- on Ru(0001), the step Ru(CH3C(CH)C(CH2)CH3)(a) → Ru(a) + CH3C(CH)C(CH2)CH3(a): rev-vdW-DF2 (remark: this method puts whole depositions too far uphill) ΔE_rxn (species adsorbed separately) -0.36 eV
- SiHBr2(ads) → SiBr2(ads) + H(ads) on the Mo(111) surface: optB88-vdW//rev-vdW-DF2 (remark: not checked against measurements) ΔE_rxn (species adsorbed separately) -0.37 eV